DFT results

When S on O's site next to interstitial H in monoclinic HfO2 (space group P21/c) (on the O site with 3 Hf neighbours at a mean 2.08 Å, net spin 1 μB at charge 0 and 0 μB at charge -1) is calculated with HSE06 + one-dimensional multiphonon theory (remark: one charge is never the lowest (negative U); depends on where the coupling is taken; such values missed their lab check badly, and real capture can be far faster), the direct multiphonon capture cross-section at 300 K (electron capture at charge 0) is 4.1e-16 cm², the direct multiphonon capture cross-section at 150 K (electron capture at charge 0) is 1.4e-16 cm², the direct multiphonon capture cross-section at 450 K (electron capture at charge 0) is 8.6e-16 cm², the direct multiphonon capture coefficient at 300 K (electron capture at charge 0) is 3.8e-09 cm³/s and the activation energy of the capture cross-section near 300 K (electron capture at charge 0) is 0.05 eV.

When the point defect Cr_Ti in antiferrodistortive STO (spin state with total moment 1 μB for defect charge +1 and 2 μB for defect charge 0) is calculated with r²SCAN + one-dimensional multiphonon theory with HSE06 coupling (remark: the carrier changes its orbital on the way; depends on the cell's size; may include a distortion of the host itself; other routes probably dominate; such values missed their lab check badly, and real capture can be far faster), the direct multiphonon capture cross-section at 300 K (electron capture at charge +1) is 7.1e-17 cm².

When Mo on Ga's site in β-Ga2O3 (space group C2/m) (on the Ga site with 6 O neighbours at a mean 2.00 Å, net spin 1 μB at charge +2 and 2 μB at charge +1) is calculated with HSE06 + one-dimensional multiphonon theory (remark: the host also self-traps holes; other routes probably dominate; the repulsion is overstated; such values missed their lab check badly, and real capture can be far faster), the direct multiphonon capture cross-section at 300 K (hole capture at charge +1) is 3.5e-24 cm², the direct multiphonon capture cross-section at 450 K (hole capture at charge +1) is 5.3e-23 cm², the direct multiphonon capture coefficient at 300 K (hole capture at charge +1) is 2.1e-17 cm³/s and the activation energy of the capture cross-section near 300 K (hole capture at charge +1) is 0.17 eV.

When a V_Ga-S_As pair in gallium arsenide (GaAs) (spin state with total moment 1 μB for defect charge -1 and 0 μB for defect charge -2) is calculated with DD-r²SCAN + one-dimensional multiphonon theory with HSE06 coupling (remark: from an extrapolated curve; other routes probably dominate; such values missed their lab check badly, and real capture can be far faster), the direct multiphonon capture cross-section at 300 K (hole capture at charge -2) is 7.9e-18 cm².

When a Te_Si-As_Si pair in silicon (Si) (spin state with total moment 1 μB for defect charge +2 and 0 μB for defect charge +1) is calculated with HSE06 + one-dimensional multiphonon theory (remark: it has rearranged away from the named sites; the pair isn't bound at some charges; one vibration describes it poorly; such values missed their lab check badly, and real capture can be far faster), the direct multiphonon capture cross-section at 300 K (hole capture at charge +1) is 4.5e-18 cm², the direct multiphonon capture cross-section at 150 K (hole capture at charge +1) is 1e-19 cm², the direct multiphonon capture cross-section at 450 K (hole capture at charge +1) is 1.6e-17 cm², the direct multiphonon capture coefficient at 300 K (hole capture at charge +1) is 6.9e-11 cm³/s and the activation energy of the capture cross-section near 300 K (hole capture at charge +1) is 0.10 eV.

When a Zn_Ga-Li_Ga pair in gallium nitride (GaN) (spin state with total moment 1 μB for defect charge -2 and 0 μB for defect charge -3) is calculated with HSE06 + one-dimensional multiphonon theory (remark: the pair isn't bound at some charges; from an extrapolated curve; other routes probably dominate; such values missed their lab check badly, and real capture can be far faster), the direct multiphonon capture cross-section at 300 K (hole capture at charge -3) is 1.1e-19 cm², the direct multiphonon capture cross-section at 150 K (hole capture at charge -3) is 5.1e-20 cm², the direct multiphonon capture cross-section at 450 K (hole capture at charge -3) is 4.5e-19 cm², the direct multiphonon capture coefficient at 300 K (hole capture at charge -3) is 1.1e-12 cm³/s and the activation energy of the capture cross-section near 300 K (hole capture at charge -3) is 0.07 eV.

When a V_Si-S_C pair in 4H-silicon carbide (hk configuration, C(h) and Si(k) sites, total magnetic moment 1 μ_B for q = -1 and 0 μ_B for q = -2) is calculated with DD-r²SCAN + one-dimensional multiphonon theory with HSE06 coupling (remark: such values missed their lab check badly, and real capture can be far faster), the direct multiphonon capture cross-section at 300 K (electron capture at charge -1) is 2.1e-19 cm².

We ran r²SCAN + one-dimensional multiphonon theory with HSE06 coupling on the point defect Pd_Zr in monoclinic zirconium dioxide (space group P2_1/c) (total magnetization (μB): 1 for q = -1, 0 for q = -2, metastable minimum for q = -1) (remark: the carrier changes its orbital on the way; the host also self-traps holes; from an extrapolated curve; other routes probably dominate; such values missed their lab check badly, and real capture can be far faster) and found that its direct multiphonon capture cross-section at 300 K (hole capture at charge -2) is 4.2e-15 cm².

When a Sn_In-N_O pair in IGZO (InGaZnO4) (space group P2/m) (ordered cations, In site: 6 O, ⟨d⟩ = 2.19 Å, O site: 1 Ga + 3 In, ⟨d⟩ = 2.15 Å, M = 1 μB (q = +3) and 2 μB (q = +2), metastable state for q = +2) is calculated with HSE06 + one-dimensional multiphonon theory (remark: it has rearranged away from the named sites; one charge is never the lowest (negative U); the pair isn't bound at some charges; one vibration describes it poorly; from an extrapolated curve; such values missed their lab check badly, and real capture can be far faster), the direct multiphonon capture cross-section at 300 K (electron capture at charge +3) is 4.6e-14 cm², the direct multiphonon capture cross-section at 150 K (electron capture at charge +3) is 8.6e-16 cm², the direct multiphonon capture coefficient at 300 K (electron capture at charge +3) is 1.1e-06 cm³/s and the activation energy of the capture cross-section near 300 K (electron capture at charge +3) is 0.11 eV.

We ran DD-r²SCAN + one-dimensional multiphonon theory with HSE06 coupling on the point defect Ir_Ti in rutile titanium dioxide (spin state with total moment 0 μB for defect charge -1 and 1 μB for defect charge -2) (remark: depends on the cell's size; from an extrapolated curve; such values missed their lab check badly, and real capture can be far faster) and found that its direct multiphonon capture cross-section at 300 K (electron capture at charge -1) is 1e-15 cm².

When the point defect Ru_In in bixbyite indium(III) oxide (space group Ia-3) (In site surrounded by 6 O atoms averaging 2.18 Å away, m_tot(q = +1) = 2 μB, m_tot(q = 0) = 1 μB) is calculated with HSE06 + one-dimensional multiphonon theory (remark: the carrier changes its orbital on the way; a real capture probably passes through an excited state; the host also self-traps holes; from an extrapolated curve; other routes probably dominate; such values missed their lab check badly, and real capture can be far faster), the direct multiphonon capture cross-section at 300 K (hole capture at charge 0) is 8.9e-24 cm², the direct multiphonon capture cross-section at 450 K (hole capture at charge 0) is 1.4e-22 cm², the direct multiphonon capture coefficient at 300 K (hole capture at charge 0) is 4.7e-17 cm³/s and the activation energy of the capture cross-section near 300 K (hole capture at charge 0) is 0.15 eV.

When N on O's site in HfZrO4 (space group Pc) (on the O site with 1 Hf + 2 Zr neighbours at a mean 2.11 Å, net spin 0 μB at charge +3 and 1 μB at charge +2, in a metastable form at charge +2) is calculated with HSE06 + one-dimensional multiphonon theory (remark: it has rearranged away from the named sites; a lower electronic state was found; the carrier changes its orbital on the way; one vibration describes it poorly; the host also self-traps holes; such values missed their lab check badly, and real capture can be far faster), the direct multiphonon capture cross-section at 300 K (hole capture at charge +2) is 8.4e-20 cm², the direct multiphonon capture cross-section at 150 K (hole capture at charge +2) is 6.1e-22 cm², the direct multiphonon capture cross-section at 450 K (hole capture at charge +2) is 8.9e-19 cm², the direct multiphonon capture coefficient at 300 K (hole capture at charge +2) is 6.2e-13 cm³/s and the activation energy of the capture cross-section near 300 K (hole capture at charge +2) is 0.17 eV.